{"formula": "hexagonal tantalum mononitride", "sg": "P-6m2, No. 187", "case": "H_i migration, no tunneling, in the fastest direction, along [001]", "xc": "r²SCAN + harmonic transition-state theory", "remark": "not checked against measurements", "common logarithm of the diffusion constant in m² s⁻¹ at 100 °C": -28.4, "common logarithm of the diffusion constant in m² s⁻¹ at 400 °C": -18.1, "common logarithm of the diffusion constant in m² s⁻¹ at 800 °C": -13.3, "diffusion Ea (local Arrhenius slope, 400 °C) [eV]": 1.73, "log10 of the diffusion pre-exponential factor D0 (m²/s) at 400 °C": -5.2}
{"formula": "Y_Zr–V_O pair at the 180° domain wall lying in the (010) plane of the polar o-phase (Pca2₁) of ZrO2", "case": "with the tetragonal pattern kept and the polar layers in register, charge +1, defect at (0, 0, 0) and (0.25, -0.25, 0.25) of the non-polar parent's cell, 3-fold O site, one defect per 54 Å² of wall", "xc": "r²SCAN on r²SCAN+rVV10 geometries", "remark": "not checked against measurements; the defect's form is only metastable; the wall slides freely from some places; uncorrected for its images' field, which can attract the wall", "trapping energy of the defect at the domain wall, positive if attractive [eV]": 0.415}
{"formula": "InGaZnO4 (amorphous, low density, 5.53 g/cm³)", "case": "Ga atom (neighbours O at 1.80, 1.80, 1.88 and 1.91 Å; nearest metal Zn at 2.97 Å; 2.62 Å from the defect) at an O vacancy (charge +2; the missing O was bonded to 2 In and 1 Ga; nearest metals In at 2.1 Å, In at 2.5 Å, Ga at 2.6 Å, Ga at 3.2 Å and Zn at 3.6 Å)", "xc": "HSE06 ΔSCF on r²SCAN geometries", "remark": "not checked against measurements; a learned potential made the glass; includes a lasting rearrangement of the glass; without the cell's charged background, about 0.2 eV higher per unit of positive charge", "Ga 2p BE shift vs. mean Ga BE of the defect-free film [eV]": 0.11}
{"formula": "Al substituting for one Zr atom at a depth of 1.1 Å in Si-terminated ZrSi2(021)", "case": "axes c < a < b", "xc": "rev-vdW-DF2", "height of Al relative to the top atomic plane of the clean surface [Å]": -0.77, "displacement Δr of Al from its nominal lattice site [Å]": 0.39, "Al–Si nearest-neighbour distance [Å]": 2.49, "QTAIM charge of Al [e]": 1.48, "Δr_max (host atoms) [Å]": 0.19}
{"formula": "gas-phase reaction MoCl5 + B(OH)(OSiH3)2 → Mo(OB(OSiH3)2)Cl4 + HCl", "case": "second reactant: a molecular model of boron's hydroxyl; surface modeled: silica", "xc": "r²SCAN-D4//ωB97X-D3(BJ)", "remark": "not checked against measurements", "enthalpy of activation at 298 K (doublet pathway, from separated reactants) [kJ/mol]": 14.6}
{"formula": "the reaction cyclo[C(CHCH3)CCCHCH]* → cyclo[C(CHCH2)CCCHCH]* + H* on Si-terminated NiSi2(111)", "xc": "harmonic transition-state theory on rev-vdW-DF2", "remark": "this method missed its lab check on barriers", "lg(k_fwd/s⁻¹) at 200 °C": 3.2, "lg(k_fwd/s⁻¹) at 300 °C": 5.1, "lg(k_fwd/s⁻¹) at 400 °C": 6.4, "lg(k_rev/s⁻¹) at 300 °C, site-normalised, unit coverages": 6.9}
{"formula": "SiH2Cl on the Sc/Si-terminated ScSi(010) surface (c < a < b setting)", "xc": "RPBE//rev-vdW-DF2", "remark": "the same calculation in rev-vdW-DF2 missed its lab check; some starts fell apart, so it may be short-lived", "formation energy (gas-phase references: SiH4, HCl, H2) [eV]": -1.57}
{"formula": "gas-phase reaction Al(C2H5)2Br → AlH(C2H5)Br + C2H4", "xc": "ωB97M(2)//PBE0-D3(BJ)", "remark": "the same calculation in ωB97M-V missed its lab check", "ΔH_rxn at 298 K [kJ/mol]": 125.4}
{"formula": "*Al(C2H5)F → *Al(C2H5) + *F on RuAl(100) (Al-terminated)", "xc": "RPBE//rev-vdW-DF2", "remark": "this method puts whole depositions too far uphill", "reaction energy at infinite separation of the adsorbed species [eV]": 0.56}
{"formula": "unsupported w-ZnO(0001) film (P6_3mc, 3 cation layers)", "case": "2×2 cell, with 2 × (F⁻ added on the positive face and H⁺ added on the negative face) per 36 Å² cell", "xc": "HSE06 on r²SCAN+rVV10 geometries", "remark": "not checked against measurements; sensitive to the arrangement of H; the k-mesh can miss a band edge", "bulk-referenced electron affinity (positive polarization face) [eV]": 5.06, "bulk-based EA of the negatively polarized surface [eV]": 3.34}
{"formula": "In-W-O in the amorphous phase, cation composition In:W = 14:1", "xc": "r2SCAN", "remark": "a learned potential made the glass; not checked against measurements", "share of linked metal-oxygen polyhedra that share a corner [%]": 67, "share of linked metal-oxygen polyhedra that share an edge [%]": 32, "share of linked metal-oxygen polyhedra that share a face [%]": 1}
{"formula": "glassy Ga2O3", "case": "Ga atom (neighbours O at 1.84, 1.85, 1.89 and 1.91 Å; nearest metal Ga at 3.11 Å; 3.72 Å from the defect) at an O vacancy holding one H (charge 0; as H on metal; the missing O was bonded to 3 Ga; nearest metals Ga at 1.8 Å, Ga at 2.2 Å, Ga at 2.2 Å, Ga at 3.0 Å and Ga at 3.2 Å)", "xc": "r2SCAN", "remark": "a learned potential made the glass; this form is never the stable one in HSE06", "s-projected atomic spin population (PAW sphere) [electrons]": 0.003, "on-site p spin magnetisation within the PAW radius [electrons]": 0.000, "spin-up minus spin-down d occupation in the atom's PAW sphere [electrons]": 0.001}
{"formula": "3C-carborundum", "sg": "F-43m, No. 216", "case": "germanium incorporated on the carbon sublattice, charge +2, 2 unpaired electrons, no free-carrier scattering, 1e20 defects/cm³", "xc": "PBEsol (partly with r²SCAN force constants) + T-matrix and Boltzmann transport", "remark": "the same calculation in r2SCAN missed its lab check on dopants that give free carriers; the defect's scattering is probably a little low; leaves out scattering by the defect's spin or reorientation; may not be converged in the phonon mesh; rough, as its electronic state depends on the k-points", "lattice thermal conductivity at room temperature with a boundary scattering length of 20 nm [W m-1 K-1]": 26.5, "lattice thermal conductivity at room temperature with a boundary scattering length of 100 nm [W m-1 K-1]": 52.4, "lattice thermal conductivity at room temperature with a boundary scattering length of 1000 nm [W m-1 K-1]": 81.6}
{"formula": "In-doped anatase TiO2 with 2 In on the Ti sublattice and 2 Li at interstitial sites per 8 f.u.", "case": "lowest arrangement found, stress-free, space group P1", "xc": "HSE06 on r²SCAN+rVV10 geometries", "remark": "not checked against measurements", "calculated band gap [eV]": 3.78}
{"formula": "RP Ba2TiO4", "case": "stress-free, space group Cmcm, the ideal Ruddlesden-Popper cell's axes a ≤ b, single domain at 0 K and fixed strain", "xc": "r²SCAN+rVV10 with PBEsol's Born charges and ε∞", "remark": "this method missed its lab check; functionals disagree over twofold along one direction; functionals give different space groups", "εa(0)": 98.6, "zero-frequency dielectric constant for E ∥ b": 98.6, "c-axis static κ": 19.7}
{"formula": "aqueous [Ga(C3H4N2)(H2O)5]³⁺", "case": "octahedral, singlet, ligand bound by 1 ring N, protonated at ring N; ligand, in any protonation state: imidazole", "xc": "ωB97M-V/SMD//B3LYP-D4 with no outer waters", "ligand ring N–Ga Wiberg bond order": 0.51, "WBI for the Ga–O_water bond": 0.39}